## Ba2PbTiO6 (space group P4mm)
G₀W₀@r2SCAN results
onset energy of fast electron-initiated impact ionization (G0W0): 10.6 eV
theoretical G0W0 band gap used for the impact ionization rates: 2.63 eV
onset of fast hole impact ionization (II) in one-shot GW: 5.9 eV
hot-electron lifetime 15 eV above the conduction band edge (G0W0): 1.49 fs

## C2 Mo1 N1 Ti2 (space group P$\bar{3}$m1)
r²SCAN results
bulk modulus B$_0$: 301 GPa

## ordered Rb$_{0.5}$K$_{0.5}$GaO$_2$ (space group Pbca), temperature: 300
Boltzmann equation in r2SCAN+rVV10 results
r2SCAN BTE lattice thermal conductivity at room temperature, averaged over x, y and z: 1.09 W/(m K)
mean relative phonon linewidth at room temperature (dispersion-corrected r2SCAN): 6.8 %
proportion of κ$_{lat}$ due to interband phonon tunnelling at room temperature (r2SCAN with vdW interactions): 59 %

## TaNiB2 (space group Pnma), (210) surface, no spin
PBEsol results
work function Φ: 4.91 eV

## Al1 Ge1 In1 N4 Zn1 (100) surface (space group I$\bar{4}$)
r²SCAN results
surface energy per unit area: 2.42 J/m2

## ZnAl2GeSb4 (space group P2221)
HSE06 results
theoretical band gap: 0.63 eV

## Ag3 Hf1 Pd2 (space group P4/mmm)
r²SCAN results
room-temperature resistivity: 14.8 micro-ohm cm

## N1 O15 W6 (space group Cm)
r²SCAN results
polarization-dependent reflectance difference (555 nm): 47 points

## N2 Sc1 V1 (space group P6$_3$/mmc)
r²SCAN results
crystal density: 5.31 g/cm^3
cohesive energy E$_c$: 6.27 eV atom⁻¹

## O2 Pr2 S1 (space group P$\bar{3}$m1), temperature: 300
r2SCAN+rVV10 results
c-axis lattice thermal conductivity at room temperature from the Boltzmann transport equation with r2SCAN: 12.25 W/(m K)

## C1 Ga1 Ta3 (space group Cmcm)
r²SCAN results
cell volume per atom: 14.6 Å³ per atom

## Mg1 Na1 Sr1 (space group P3m1)
r2SCAN, quasi-harmonic to first order results
mean linear thermal expansion coefficient at room temperature from r2SCAN: 28.3 10⁻⁶/K
average Grüneisen parameter at room temperature (r2SCAN): 1.20
α$_V$ B$_T$ (300 K, r²SCAN): 1.35 MPa/K